DFT results

Compound  Case  Method  Remark  Switching barrier [meV per formula unit]
wurtzite AlN:La with 16.7% cation substitution and La columns running along the c axis  free of stress, Al40La8N48 per cell, easiest unconstrained route found for 180° polarization switching in 48 formula units  r²SCAN  not checked against measurements  80.9